First-principles data

According to HSEsol, Ag2 Cl6 Ra1 (Immm, No. 71) (remark: doubtful: it relaxed to a cell whose proportions differ from the given one's by over 8%) has a calculated E_gap of 0.0 eV.